{"formula": "trigonal Ca₉O₂Sn₃", "sg": "#164", "xc": "AMSET without the carriers' screening of phonons (r²SCAN's bands fitted to HSE06's, with spin-orbit coupling)", "n-type carrier mobility at 600 K computed with AMSET [cm²/(V s)]": 162, "peak n-type thermoelectric power factor S²σ at 600 K from AMSET [μW/(cm K²)]": 17.2, "Seebeck coefficient calculated with AMSET at 600 K and an electron concentration of 10¹⁹ cm⁻³ [μV K⁻¹]": -250, "zT_max (n-type, 600 K, assumed κ_lat)": 0.69, "AMSET electron mobility along the second-best axis at 600 K [cm²/(V s)]": 165, "Fröhlich scattering rate for electrons in the pristine material at 600 K [per ps]": 57.3}
{"formula": "Cd4TeSe3", "sg": "P-43m", "xc": "AMSET without the carriers' screening of phonons (r²SCAN's bands fitted to HSE06's, with spin-orbit coupling)", "n-type carrier mobility at 600 K computed with AMSET [cm²/(V s)]": 188, "peak n-type thermoelectric power factor S²σ at 600 K from AMSET [μW/(cm K²)]": 3.9, "Seebeck coefficient calculated with AMSET at 600 K and an electron concentration of 10¹⁹ cm⁻³ [μV K⁻¹]": -135, "zT_max (n-type, 600 K, assumed κ_lat)": 0.20, "AMSET electron mobility along the second-best axis at 600 K [cm²/(V s)]": 188, "Fröhlich scattering rate for electrons in the pristine material at 600 K [per ps]": 72.1}
{"formula": "tetragonal Ag₂GeMgSe₄", "sg": "#82", "xc": "AMSET without the carriers' screening of phonons (r²SCAN's bands fitted to HSE06's, with spin-orbit coupling)", "n-type carrier mobility at 600 K computed with AMSET [cm²/(V s)]": 129, "peak n-type thermoelectric power factor S²σ at 600 K from AMSET [μW/(cm K²)]": 4.6, "Seebeck coefficient calculated with AMSET at 600 K and an electron concentration of 10¹⁹ cm⁻³ [μV K⁻¹]": -172, "zT_max (n-type, 600 K, assumed κ_lat)": 0.23, "AMSET electron mobility along the second-best axis at 600 K [cm²/(V s)]": 124, "Fröhlich scattering rate for electrons in the pristine material at 600 K [per ps]": 70.8}
{"formula": "ullmannite-type BiIrS", "xc": "AMSET without the carriers' screening of phonons (r²SCAN's bands fitted to HSE06's, with spin-orbit coupling)", "n-type carrier mobility at 600 K computed with AMSET [cm²/(V s)]": 39, "peak n-type thermoelectric power factor S²σ at 600 K from AMSET [μW/(cm K²)]": 76.9, "Seebeck coefficient calculated with AMSET at 600 K and an electron concentration of 10¹⁹ cm⁻³ [μV K⁻¹]": -488, "zT_max (n-type, 600 K, assumed κ_lat)": 1.60, "AMSET electron mobility along the second-best axis at 600 K [cm²/(V s)]": 39, "Fröhlich scattering rate for electrons in the pristine material at 600 K [per ps]": 41.1}
{"formula": "orthorhombic Pd₃Se₈Ta₂", "sg": "#55", "case": "temperature: 600, carriers: electrons, doping: 19", "xc": "AMSET, without screening, in r²SCAN with spin-orbit coupling", "n-type carrier mobility at 600 K computed with AMSET [cm²/(V s)]": 70, "Seebeck coefficient calculated with AMSET at 600 K and an electron concentration of 10¹⁹ cm⁻³ [μV K⁻¹]": -421, "peak n-type thermoelectric power factor S²σ at 600 K from AMSET [μW/(cm K²)]": 34.3}
{"formula": "tetragonal La₂SrTe₄", "sg": "#122", "xc": "AMSET without the carriers' screening of phonons (r²SCAN's bands fitted to HSE06's, with spin-orbit coupling)", "n-type carrier mobility at 600 K computed with AMSET [cm²/(V s)]": 14, "peak n-type thermoelectric power factor S²σ at 600 K from AMSET [μW/(cm K²)]": 12.8, "Seebeck coefficient calculated with AMSET at 600 K and an electron concentration of 10¹⁹ cm⁻³ [μV K⁻¹]": -351, "zT_max (n-type, 600 K, assumed κ_lat)": 0.39, "AMSET electron mobility along the second-best axis at 600 K [cm²/(V s)]": 11, "Fröhlich scattering rate for electrons in the pristine material at 600 K [per ps]": 177.4}
{"formula": "orthorhombic CuS₂Y", "sg": "#62", "xc": "AMSET without the carriers' screening of phonons (r²SCAN's bands fitted to HSE06's, with spin-orbit coupling)", "n-type carrier mobility at 600 K computed with AMSET [cm²/(V s)]": 7, "peak n-type thermoelectric power factor S²σ at 600 K from AMSET [μW/(cm K²)]": 12.1, "Seebeck coefficient calculated with AMSET at 600 K and an electron concentration of 10¹⁹ cm⁻³ [μV K⁻¹]": -481, "zT_max (n-type, 600 K, assumed κ_lat)": 0.49, "AMSET electron mobility along the second-best axis at 600 K [cm²/(V s)]": 1, "Fröhlich scattering rate for electrons in the pristine material at 600 K [per ps]": 286.1}
{"formula": "monoclinic B₂O₅SrZn", "sg": "#5", "xc": "AMSET without the carriers' screening of phonons (r²SCAN's bands fitted to HSE06's, with spin-orbit coupling)", "n-type carrier mobility at 600 K computed with AMSET [cm²/(V s)]": 7, "peak n-type thermoelectric power factor S²σ at 600 K from AMSET [μW/(cm K²)]": 1.4, "Seebeck coefficient calculated with AMSET at 600 K and an electron concentration of 10¹⁹ cm⁻³ [μV K⁻¹]": -285, "zT_max (n-type, 600 K, assumed κ_lat)": 0.07, "AMSET electron mobility along the second-best axis at 600 K [cm²/(V s)]": 6, "Fröhlich scattering rate for electrons in the pristine material at 600 K [per ps]": 477.0}
{"formula": "chalcopyrite CuGaS2", "sg": "I-42d", "case": "temperature: 600, bands: hse06, carriers: electrons, doping: 19", "xc": "AMSET without the carriers' screening of phonons (r²SCAN's bands fitted to HSE06's, with spin-orbit coupling)", "n-type carrier mobility at 600 K computed with AMSET [cm²/(V s)]": 155, "AMSET electron mobility along the second-best axis at 600 K [cm²/(V s)]": 152, "relative contribution of polar optical phonons to electron scattering in the pure crystal at 600 K [%]": 92, "Fröhlich scattering rate for electrons in the pristine material at 600 K [per ps]": 46.2, "μe (n = 10¹⁹ cm⁻³, 600 K, AMSET) [cm²/(V s)]": 101, "electrical conductivity σ calculated with AMSET for 10¹⁹ cm⁻³ electron doping at 600 K [S/cm]": 162}
{"formula": "cubic MgTe", "sg": "#216", "case": "temperature: 600, carriers: electrons, doping: 19", "xc": "AMSET, without screening, in r²SCAN with spin-orbit coupling", "n-type carrier mobility at 600 K computed with AMSET [cm²/(V s)]": 39, "Seebeck coefficient calculated with AMSET at 600 K and an electron concentration of 10¹⁹ cm⁻³ [μV K⁻¹]": -346, "peak n-type thermoelectric power factor S²σ at 600 K from AMSET [μW/(cm K²)]": 12.6}
{"formula": "monoclinic Na₂O₂Zn", "sg": "#14", "xc": "AMSET without the carriers' screening of phonons (r²SCAN's bands fitted to HSE06's, with spin-orbit coupling)", "n-type carrier mobility at 600 K computed with AMSET [cm²/(V s)]": 17, "peak n-type thermoelectric power factor S²σ at 600 K from AMSET [μW/(cm K²)]": 1.6, "Seebeck coefficient calculated with AMSET at 600 K and an electron concentration of 10¹⁹ cm⁻³ [μV K⁻¹]": -233, "zT_max (n-type, 600 K, assumed κ_lat)": 0.09, "AMSET electron mobility along the second-best axis at 600 K [cm²/(V s)]": 17, "Fröhlich scattering rate for electrons in the pristine material at 600 K [per ps]": 289.0}
{"formula": "tetragonal ordered AgGa₀.₅Al₀.₅Se₂", "sg": "#82", "xc": "AMSET without the carriers' screening of phonons (r²SCAN's bands fitted to HSE06's, with spin-orbit coupling)", "n-type carrier mobility at 600 K computed with AMSET [cm²/(V s)]": 148, "peak n-type thermoelectric power factor S²σ at 600 K from AMSET [μW/(cm K²)]": 4.8, "Seebeck coefficient calculated with AMSET at 600 K and an electron concentration of 10¹⁹ cm⁻³ [μV K⁻¹]": -165, "zT_max (n-type, 600 K, assumed κ_lat)": 0.24, "AMSET electron mobility along the second-best axis at 600 K [cm²/(V s)]": 141, "Fröhlich scattering rate for electrons in the pristine material at 600 K [per ps]": 66.9}